Within r2SCAN meta-GGA, a neutral Ni-on-Ti antisite in orthorhombic TiNiSi (space group Pnma) (24-atom cell, from the pure elements) is found to have a defect formation energy of 2.14 eV.
A neutral vacancy on the platinum sublattice in La2YPt2 (space group P4/mbm, no. 127) (30 atoms per supercell, pure elements as reference) was studied in MACE-MPA-0 (machine-learned potential), where its defect formation energy equals 2.79 eV.